Simulation summary

m-hafnium oxide, Al_Hf–W_Hf pair, charge +1, atom: Al with 6 O at 1.85 to 2.16 Å, part of the defect | PBEsol ΔSCF on r2SCAN geometries (remark: such values missed their lab check, which had only other elements) | Al 2p core-level binding energy shift relative to substitutional Al on the Hf site in charge state -1 0.28 eV
zinc-blende ZnS, Al_Zn–V_Zn pair, charge -1, atom: Al with 4 S at 2.21 to 2.30 Å, part of the defect | r2SCAN ΔSCF (remark: such values missed their lab check, which had only other elements) | Al 2p core-level binding energy shift relative to substitutional Al on the Zn site in charge state +1 -0.92 eV | Al 2p initial-state CLS vs. Al_Zn (q = +1) -0.94 eV | final-state relaxation contribution to the Al 2p BE shift (reference: Al on the Zn sublattice at charge +1) 0.02 eV
monoclinic HfO2(001) film with Ti3AlC(001) top and bottom electrodes, Al atom (bonded to 1 O at 1.87 Å and 7 Ti at 2.74 to 3.10 Å; 3.2 Å from the defect's centre; in the electrode's outer plane) at La on Ti's site (0.5 Å outside the electrode's outer plane) in a stack | LAK ΔSCF on r2SCAN geometries (remark: atoms' shifts narrowly missed their lab check; one small model of the interface; atoms move off their sites; the stack's own moments are left out; the frozen core made Al's shifts 12% off in test molecules) | ΔEB(Al 2p) relative to the same atom in the defect-free system -0.23 eV
α-Al2O3 (space group R-3c), C on O's site next to La on Al's site, charge 0, atom: Al with 4 O at 1.76 to 2.19 Å and 1 C at 1.91 Å, 1.9 Å from the defect | PBEsol ΔSCF on r2SCAN geometries (remark: such values missed their lab check, which had only other elements) | Al 2p core-level binding energy shift from the defect-free crystal -0.78 eV
Al2O3 on (0001)-oriented GaN, Al atom (bonded to 1 H at 1.62 Å and 4 O at 1.86 to 1.91 Å; bonded to the added H; 4.3 Å into the amorphous Al2O3 from the interface at the Ga face (0001) of GaN) at interstitial H (charge -1; 5.2 Å into the amorphous Al2O3 from the interface at the Ga face (0001) of GaN) in a stack | HSE06 ΔSCF (remark: atoms' shifts narrowly missed their lab check; one small model of the interface; the glass has partly ordered; atoms move off their sites; the frozen core made Al's shifts 12% off in test molecules) | ΔEB(Al 2p) relative to the same atom in the defect-free system -1.06 eV
Al2O3 on Si(001), Al atom (bonded to 3 O at 1.73 to 1.84 Å and 1 Al at 2.46 Å; 1.6 Å from the defect's centre; 7.2 Å into the amorphous Al2O3 from the other interface) at an O vacancy (charge 0; 6.7 Å into the amorphous Al2O3 from the interface) in a stack | r2SCAN ΔSCF on HSE06 geometries (remark: atoms' shifts narrowly missed their lab check; one small model of the interface; includes a wider rearrangement of the stack; the frozen core made Al's shifts 12% off in test molecules) | ΔEB(Al 2p) relative to the same atom in the defect-free system -1.40 eV
wurtzite aluminum nitride (space group P63mc), C_N–Y_Al pair, charge +3, atom: Al with 4 N at 1.81 to 2.28 Å and 1 C at 1.99 Å, 2.0 Å from the defect | HSE06 ΔSCF on r2SCAN geometries (remark: such values missed their lab check, which had only other elements; an unsure alignment) | Al 2p core-level binding energy shift from the defect-free crystal 1.74 eV